Simulation summary

r²SCAN+U gives IrFeSrO$_{6}$ (space group P312) a Fe-site μ$_{spin}$ magnitude (incl. SOC) of 3.41 μ_B and an Ir-site μ$_{spin}$ magnitude (incl. SOC) of 0.94 μ_B.

DFT-r2SCAN predicts that AmNa$_{2}$O$_{3}$ (space group C2/c) has an Am-site μ$_{spin}$ magnitude (incl. SOC) of 4.45 μ_B and a net spin magnetic moment including spin–orbit interaction of 4.84 μB per formula unit.

r²SCAN+rVV10 predicts that Tl5PaTe4 (space group C2/m) has a Pa-site μ$_{spin}$ magnitude (incl. SOC) of 0.97 μ_B.

DFT-r2SCAN predicts that Yb5Co4Si14 (space group P21/c) has an Yb-site μ$_{spin}$ magnitude (incl. SOC) of 0.18 μ_B and a net spin magnetic moment including spin–orbit interaction of 0.17 μB per formula unit.

r²SCAN+U predicts that V$_{2}$PuKO$_{8}$ (space group C2/m) has a Pu-site μ$_{spin}$ magnitude (incl. SOC) of 2.57 μ_B and a net spin magnetic moment including spin–orbit interaction of 2.85 μB per formula unit.

r²SCAN+rVV10 predicts that NpS$_{4}$Cl$_{4}$ (space group C2/m) has a Np-site μ$_{spin}$ magnitude (incl. SOC) of 2.71 μ_B and a net spin magnetic moment including spin–orbit interaction of 2.90 μB per formula unit.

DFT-r2SCAN predicts that Ba2GdBiO6 (space group C2/m) has a Gd-site μ$_{spin}$ magnitude (incl. SOC) of 6.80 μ_B.

DFT-r2SCAN gives Pd$_{3}$FeSb$_{8}$ (space group R$\bar{3}$) a Fe-site μ$_{spin}$ magnitude (incl. SOC) of 2.38 μ_B.

DFT-r2SCAN gives EuAlTaO5 (space group C2/c) a Eu-site μ$_{spin}$ magnitude (incl. SOC) of 6.61 μ_B and a net spin magnetic moment including spin–orbit interaction of 6.97 μB per formula unit.

r²SCAN+rVV10 predicts that Sn$_{2}$UTl$_{3}$Se$_{6}$ (space group C2/m) has a U-site μ$_{spin}$ magnitude (incl. SOC) of 1.26 μ_B.

r²SCAN+rVV10 gives Pu$_{2}$PaNa$_{3}$Te$_{6}$ (space group C2/m) a Pa-site μ$_{spin}$ magnitude (incl. SOC) of 1.09 μ_B, a Pu-site μ$_{spin}$ magnitude (incl. SOC) of 5.02 μ_B and a net spin magnetic moment including spin–orbit interaction of 11.62 μB per formula unit.

DFT-r2SCAN gives TiV2W (space group P4/mmm) a Ti-site μ$_{spin}$ magnitude (incl. SOC) of 0.54 μ_B, a V-site μ$_{spin}$ magnitude (incl. SOC) of 0.88 μ_B, a W-site μ$_{spin}$ magnitude (incl. SOC) of 0.27 μ_B and a net spin magnetic moment including spin–orbit interaction of 2.45 μB per formula unit.

r²SCAN+U+rVV10 predicts that LiTl2MnCl5 (space group Cmc21) has a Mn-site μ$_{spin}$ magnitude (incl. SOC) of 4.47 μ_B.

DFT-r2SCAN gives NpEuP$_{2}$ (space group R$\bar{3}$m) a Eu-site μ$_{spin}$ magnitude (incl. SOC) of 6.55 μ_B, a Np-site μ$_{spin}$ magnitude (incl. SOC) of 3.13 μ_B, a P-site μ$_{spin}$ magnitude (incl. SOC) of 0.17 μ_B and a net spin magnetic moment including spin–orbit interaction of 9.85 μB per formula unit.

DFT-r2SCAN predicts that Pt$_{2}$Rh$_{9}$Co (space group P4/mmm) has a Co-site μ$_{spin}$ magnitude (incl. SOC) of 2.29 μ_B and a net spin magnetic moment including spin–orbit interaction of 3.77 μB per formula unit.

r²SCAN+U predicts that MnLa$_{2}$SbO$_{7}$ (space group Imma) has a Mn-site μ$_{spin}$ magnitude (incl. SOC) of 3.50 μ_B and a net spin magnetic moment including spin–orbit interaction of 4.00 μB per formula unit.

DFT-r2SCAN predicts that Zn$_{6}$AuCo (space group P4/mmm) has a Co-site μ$_{spin}$ magnitude (incl. SOC) of 1.51 μ_B.

r²SCAN+U predicts that Mo$_{2}$NpNaO$_{8}$ (space group I$\bar{4}$) has a Np-site μ$_{spin}$ magnitude (incl. SOC) of 3.31 μ_B and a net spin magnetic moment including spin–orbit interaction of 3.87 μB per formula unit.

r²SCAN+U gives MnAcAsO$_{6}$ (space group P312) a Mn-site μ$_{spin}$ magnitude (incl. SOC) of 2.61 μ_B.

r²SCAN+rVV10 gives PuLi$_{3}$Br$_{8}$ (space group C2/m) a Pu-site μ$_{spin}$ magnitude (incl. SOC) of 3.75 μ_B and a net spin magnetic moment including spin–orbit interaction of 2.94 μB per formula unit.

DFT-r2SCAN gives NpNaS$_{2}$ (space group I4$_{1}$/amd) a Np-site μ$_{spin}$ magnitude (incl. SOC) of 3.52 μ_B and a net spin magnetic moment including spin–orbit interaction of 3.87 μB per formula unit.

r²SCAN+rVV10 predicts that Rb2Sc2US6 (space group C2/m) has a U-site μ$_{spin}$ magnitude (incl. SOC) of 1.75 μ_B.

DFT-r2SCAN gives GaAuU (space group P6$_{3}$/mmc) a U-site μ$_{spin}$ magnitude (incl. SOC) of 2.38 μ_B.

DFT-r2SCAN predicts that CmVO$_{4}$ (space group I4$_{1}$/amd) has a magnitude of the Cm spin magnetic moment with spin-orbit coupling of 6.26 μ_B.